Simulation summary

[CHGNet 0.3.0 (machine-learned potential)] ordered GaTe0.5Se0.5, two-dimensional (2D) nanosheet (remark: doubtful: the cell and its end members may not have kept one structure): mixing energy relative to isostructural GaSe and GaTe sheets = 11.08 meV per atom